Simulation summary

Pb2HgS2Cl2 (space group C2/m) was studied in SCAN+rVV10, where its energy of formation equals -0.77 eV per atom.
monoclinic BaAu2Bi2 (space group P2_1/m) was studied in LDA (remark: doubtful: it includes the strain energy of another functional's geometry), where its energy of formation equals -0.50 eV per atom.
MoMnIrGe (space group F-43m) was studied in r2SCAN (remark: doubtful), where its energy of formation equals -0.25 eV per atom.
cubic Sr3CaO (space group Pm-3m) was studied in r2SCAN, where its energy of formation equals -1.01 eV per atom.
rhombohedral ScAsSeTe2 (space group R-3m) was studied in PET-OMat-S (machine-learned potential) (remark: doubtful: it includes the strain energy of another functional's geometry), where its energy of formation equals -0.69 eV per atom.
rhombohedral La2ScTe (space group R-3m) was studied in HSE06, where its energy of formation equals -0.69 eV per atom.
monoclinic Ba2Zn2Ge (space group C2/c) was studied in r2SCAN+SOC (remark: doubtful: it includes the strain energy of another functional's geometry), where its energy of formation equals -0.31 eV per atom.
Within BEEF-vdW, CuZnGaSe3 (space group Cm) (Cm order with 57% unlike pairs) (remark: doubtful: it includes the strain energy of another functional's geometry) is found to have an energy of formation of -0.51 eV per atom.
Within r2SCAN+rVV10, In2PSb (space group Pmc21) (remark: doubtful: it includes the strain energy of another functional's geometry) is found to have an energy of formation of -0.23 eV per atom.
Within r2SCAN+D4, In5Ga3Se7S (space group P3m1) (remark: doubtful: it includes the strain energy of another functional's geometry) is found to have an energy of formation of -0.65 eV per atom.
Within MS2, W2Nb2CN (space group P3m1) (remark: doubtful: it includes the strain energy of another functional's geometry) is found to have an energy of formation of -0.30 eV per atom.
monoclinic VTa2Se4 (space group C2/m) was studied in PBEsol, where its energy of formation equals -0.77 eV per atom.
CoAlGe (space group Imma) was studied in r2SCAN, where its energy of formation equals -0.20 eV per atom.
monoclinic InB3P3As (space group Cm) was studied in LDA (remark: doubtful: it includes the strain energy of another functional's geometry), where its energy of formation equals 0.09 eV per atom.
monoclinic Hf2PdNiSi4 (space group Pm) was studied in PBEsol, where its energy of formation equals -0.50 eV per atom.
trigonal In3P2Sb (space group P31m) was studied in r2SCAN-L (remark: doubtful: it includes the strain energy of another functional's geometry), where its energy of formation equals -0.25 eV per atom.
tetragonal TiPd2In (space group P4/mmm) was studied in HSE06, where its energy of formation equals -0.73 eV per atom.
hexagonal W3ZrS8 (space group P-6m2) was studied in rSCAN (remark: doubtful: it includes the strain energy of another functional's geometry), where its energy of formation equals -1.04 eV per atom.
monoclinic Pt5Ge (space group C2/m) was studied in PBEsol, where its energy of formation equals -0.15 eV per atom.
tetragonal Cu4Se3 (space group I4_1/amd) was studied in MACE-MPA-0 (machine-learned potential), where its energy of formation equals 0.01 eV per atom.
Ni4BPb (space group P4/mmm) was studied in HSE06, where its energy of formation equals 0.05 eV per atom.
hexagonal LaAuSb (space group P6_3/mmc) was studied in PBEsol, where its energy of formation equals -1.00 eV per atom.
Zr2IrAu (space group Pmc21) was studied in HSE06, where its energy of formation equals -0.83 eV per atom.
LuFeNSe (space group P4/mmm) was studied in OFR2 (remark: not the ground state), where its energy of formation equals -0.68 eV per atom.